{"formula": "YAs", "sg": "Fm-3m", "case": "on the lattice of YSb", "xc": "PET-OMat-S (machine-learned potential)", "Voigt–Reuss–Hill shear modulus [GPa]": 31.75, "Young's modulus E in the Hill approximation [GPa]": 69.99, "elastic stiffness constant C11 [GPa]": 63.84, "elastic stiffness constant C12 [GPa]": 12.08, "elastic stiffness constant C44 [GPa]": 36.39}
{"formula": "zinc-blende SiGe", "sg": "F-43m", "xc": "MACE-MPA-0 (machine-learned potential)", "Voigt–Reuss–Hill shear modulus [GPa]": 42.90, "Young's modulus E in the Hill approximation [GPa]": 108.1, "elastic stiffness constant C11 [GPa]": 115.4, "elastic stiffness constant C12 [GPa]": 55.09, "elastic stiffness constant C44 [GPa]": 54.33}